Simulation summary

surface step MoF₅* + SiI₃* → MoF₄* + SiFI₃* on the silicon-terminated (110) face of Mo₃Si | harmonic transition-state theory on optB88-vdW//rev-vdW-DF2 (remark: the same calculation in rev-vdW-DF2 missed its lab check on barriers) | log10 of the forward rate constant in site⁻¹ s⁻¹ at 200 °C and unit coverages: -0.3 | log10 of the forward rate constant in site⁻¹ s⁻¹ at 300 °C and unit coverages: 2.0 | log10 of the forward rate constant in site⁻¹ s⁻¹ at 400 °C and unit coverages: 3.6
the reaction chain-C6* → 2 CCC* on Ni-terminated δ-Ni2Si(100) (axes b < a < c), chain-C6: a chain of bare carbon atoms | harmonic transition-state theory on optB88-vdW//rev-vdW-DF2 (remark: the same calculation in rev-vdW-DF2 missed its lab check on barriers; the surface itself rearranges; a much lower path may exist) | log10 k_fwd (s⁻¹) at 200 °C: -9.8 | log10 k_fwd (s⁻¹) at 300 °C: -6.0 | log10 k_fwd (s⁻¹) at 400 °C: -3.3 | log10 of the reverse rate coefficient in s⁻¹ per surface site at 300 °C, for unit coverages of the reacting species: 5.8
SiFCH₃* → CH₃* + SiF* on W(110) | harmonic transition-state theory on optB88-vdW//rev-vdW-DF2 (remark: the same calculation in rev-vdW-DF2 missed its lab check on barriers) | log10 k_fwd (s⁻¹) at 200 °C: 8.7 | log10 k_fwd (s⁻¹) at 300 °C: 9.4 | log10 k_fwd (s⁻¹) at 400 °C: 9.8 | log10 of the reverse rate coefficient in s⁻¹ per surface site at 300 °C, for unit coverages of the reacting species: 3.7
surface reaction CH₃NC(CH₃)NCH* + O* ⟶ CH₃NC(CH₃)NC* + OH* on the Ru(0001) slab | harmonic transition-state theory on optB88-vdW//rev-vdW-DF2 (remark: the same calculation in rev-vdW-DF2 missed its lab check on barriers) | log10 of the forward rate constant in site⁻¹ s⁻¹ at 200 °C and unit coverages: -4.3 | log10 of the forward rate constant in site⁻¹ s⁻¹ at 300 °C and unit coverages: -1.2 | log10 of the forward rate constant in site⁻¹ s⁻¹ at 400 °C and unit coverages: 1.0 | log10 of the reverse rate coefficient in s⁻¹ per surface site at 300 °C, for unit coverages of the reacting species: 4.0
reaction MoHCp(CO)3* + H* → MoH(CO)3* + CpH* on Mo(110) | harmonic transition-state theory on RPBE//rev-vdW-DF2 (remark: only an estimate, as no saddle converged; further bonds break past the saddle) | log10 of the forward rate constant in site⁻¹ s⁻¹ at 200 °C and unit coverages: -28.9 | log10 of the forward rate constant in site⁻¹ s⁻¹ at 300 °C and unit coverages: -21.4 | log10 of the forward rate constant in site⁻¹ s⁻¹ at 400 °C and unit coverages: -16.2 | log10 of the reverse rate coefficient in s⁻¹ per surface site at 300 °C, for unit coverages of the reacting species: -15.6
the reaction C6H6* → cyclo[CCHCHCHCHCH]* + H* on Si-terminated C54-TiSi2(111) precovered with 18.4 Si per nm², 1.36 nm² cell | harmonic transition-state theory on RPBE//rev-vdW-DF2 (remark: the surface itself rearranges; the layer rearranges into a lower form than its reference; an adsorbed state may be short-lived; the layer is metastable; only an estimate, as no saddle converged; the reactant is unbound in this method, so this means little) | log10 k_fwd (s⁻¹) at 200 °C: 12.5 | log10 k_fwd (s⁻¹) at 300 °C: 12.9 | log10 k_fwd (s⁻¹) at 400 °C: 13.1
SiCl(ads) + H(ads) → HCl(ads) + Si(ads) on Si-terminated TaSi₂(10-12) | harmonic transition-state theory on rev-vdW-DF2 (remark: this method missed its lab check on barriers) | log10 of the forward rate constant in site⁻¹ s⁻¹ at 200 °C and unit coverages: -5.6 | log10 of the forward rate constant in site⁻¹ s⁻¹ at 300 °C and unit coverages: -2.3 | log10 of the forward rate constant in site⁻¹ s⁻¹ at 400 °C and unit coverages: 0.0 | log10 of the reverse rate coefficient in s⁻¹ per surface site at 300 °C, for unit coverages of the reacting species: 8.3
formation of atomic silicon and hexafluoroacetylacetonate from SiOC(CF₃)(CHC(CF₃)(O)) on Ir(111) (all species adsorbed), hfac: hexafluoroacetylacetonate | harmonic transition-state theory on RPBE//rev-vdW-DF2 | log10 k_fwd (s⁻¹) at 200 °C: 7.1 | log10 k_fwd (s⁻¹) at 300 °C: 8.2 | log10 k_fwd (s⁻¹) at 400 °C: 9.0 | log10 of the reverse rate coefficient in s⁻¹ per surface site at 300 °C, for unit coverages of the reacting species: 11.4
the reaction cyclo[CCHCHCHCHCH]* → cyclo[CCCHCHCHCH]* + H* on Si-terminated hexagonal MoSi2(10-11) | harmonic transition-state theory on optB88-vdW//rev-vdW-DF2 (remark: the same calculation in rev-vdW-DF2 missed its lab check on barriers) | log10 k_fwd (s⁻¹) at 200 °C: 3.2 | log10 k_fwd (s⁻¹) at 300 °C: 4.8 | log10 k_fwd (s⁻¹) at 400 °C: 5.9 | log10 of the reverse rate coefficient in s⁻¹ per surface site at 300 °C, for unit coverages of the reacting species: 1.2
reaction Ru(C6H6)(chd)* → Ru(cyclo[CCHCHCHCHCH])(chd)* + H* on Ru/Si-terminated CsCl-type RuSi(110), chd: 1,3-cyclohexadiene | harmonic transition-state theory on optB88-vdW//rev-vdW-DF2 (remark: the same calculation in rev-vdW-DF2 missed its lab check on barriers; the barrier may be too low, as DFT didn't follow the whole path) | log10 k_fwd (s⁻¹) at 200 °C: 7.6 | log10 k_fwd (s⁻¹) at 300 °C: 8.4 | log10 k_fwd (s⁻¹) at 400 °C: 9.0 | log10 of the reverse rate coefficient in s⁻¹ per surface site at 300 °C, for unit coverages of the reacting species: -3.2 | log10 of the fraction of gas-phase collisions with the surface that lead to reaction at 300 °C: -1.5
reaction Al(CH3)3* + CuCl* → Al(CH3)3Cl* + Cu* on Cu(111) | harmonic transition-state theory on RPBE//rev-vdW-DF2 (remark: the path may rise further; a lower minimum lies just before the saddle; only an estimate, as no saddle converged) | log10 of the forward rate constant in site⁻¹ s⁻¹ at 200 °C and unit coverages: 12.6 | log10 of the forward rate constant in site⁻¹ s⁻¹ at 300 °C and unit coverages: 12.7 | log10 of the forward rate constant in site⁻¹ s⁻¹ at 400 °C and unit coverages: 12.8
Nb(CH₃)Cl₂_ads → Nb(CH₃)Cl_ads + Cl_ads on silicon-terminated NbSi₂(10-12) | harmonic transition-state theory on RPBE//rev-vdW-DF2 (remark: the surface itself rearranges) | log10 k_fwd (s⁻¹) at 200 °C: 8.2 | log10 k_fwd (s⁻¹) at 300 °C: 9.1 | log10 k_fwd (s⁻¹) at 400 °C: 9.7
bond-breaking step that turns adsorbed AlCl₂I into adsorbed AlClI plus chlorine adatom on Al/Ir-terminated IrAl(110) | harmonic transition-state theory on RPBE//rev-vdW-DF2 (remark: the saddle has no imaginary mode on a rigid slab; the saddle is mainly another motion than the bond's breaking) | log10 k_fwd (s⁻¹) at 200 °C: 7.3 | log10 k_fwd (s⁻¹) at 300 °C: 8.2 | log10 k_fwd (s⁻¹) at 400 °C: 8.8 | log10 of the reverse rate coefficient in s⁻¹ per surface site at 300 °C, for unit coverages of the reacting species: 10.8 | log10 of the fraction of gas-phase collisions with the surface that lead to reaction at 300 °C: 0.0
Al(CH₃CH(CH₂)CH₃)* decomposition to Al* and CH₃CH(CH₂)CH₃* on aluminum-terminated RuAl(100) | harmonic transition-state theory on optB88-vdW//rev-vdW-DF2 (remark: the same calculation in rev-vdW-DF2 missed its lab check on barriers) | log10 k_fwd (s⁻¹) at 200 °C: 12.0 | log10 k_fwd (s⁻¹) at 300 °C: 12.1 | log10 k_fwd (s⁻¹) at 400 °C: 12.1 | log10 of the reverse rate coefficient in s⁻¹ per surface site at 300 °C, for unit coverages of the reacting species: 9.0
the reaction AlH(Me-amd)* → AlH* + Me-amd* on Al/Ni-terminated NiAl(110), Me-amd: N,N'-dimethylacetamidinate | harmonic transition-state theory on rev-vdW-DF2 (remark: this method missed its lab check on barriers; the saddle has no imaginary mode on a rigid slab) | log10 k_fwd (s⁻¹) at 200 °C: -4.5 | log10 k_fwd (s⁻¹) at 300 °C: -2.0 | log10 k_fwd (s⁻¹) at 400 °C: -0.3 | log10 of the reverse rate coefficient in s⁻¹ per surface site at 300 °C, for unit coverages of the reacting species: 5.1
Co(CO)₂(NO)(a) → Co(CO)(NO)(a) + CO(a), CoAl(110), Al/Co termination | harmonic transition-state theory on optB88-vdW//rev-vdW-DF2 (remark: the same calculation in rev-vdW-DF2 missed its lab check on barriers) | log10 k_fwd (s⁻¹) at 200 °C: 9.2 | log10 k_fwd (s⁻¹) at 300 °C: 9.7 | log10 k_fwd (s⁻¹) at 400 °C: 10.1 | log10 of the reverse rate coefficient in s⁻¹ per surface site at 300 °C, for unit coverages of the reacting species: 7.1